Calculated properties

## schafarzikite-type MgSb2O4, Ni at the Mg position (Ni_Mg)
r²SCAN with HSE06 band edges results
unpaired electrons (charge +1): 1
unpaired electrons (charge 0): 2

## ordered MgTe0.5Se0.5 (space group I-42d, no. 122), Li at the Mg position (Li_Mg)
r²SCAN+rVV10 with HSE06 band edges results
unpaired electrons (charge +1): 0.00
unpaired electrons (charge 0): 1
unpaired electrons (charge -1): 0.00

## Ag2CdSiSe3S (space group Cm, no. 8), Si vacancy (V_Si)
r²SCAN+rVV10 with HSE06 band edges results
unpaired electrons (charge +2): 0.00
unpaired electrons (charge +1): 1
unpaired electrons (charge 0): 0.00
unpaired electrons (charge -1): 1
unpaired electrons (charge -2): 0.00

## SrAu2S2 (space group I41/amd, no. 141), S vacancy (V_S)
r²SCAN+rVV10 with HSE06 band edges results
unpaired electrons (charge +2): 0.00
unpaired electrons (charge +1): 1
unpaired electrons (charge 0): 0.00
unpaired electrons (charge -2): 0.00